DFT results

formula, space group, theory, remark, excess enthalpy over a mechanical mixture of Cmcm Zr₃ZnP and Cmcm Hf₃ZnP [meV atom⁻¹]
Hf5 P2 Zn2 Zr1, "Cm, #8", BLYP, doubtful: it includes the strain energy of another functional's geometry, 1.113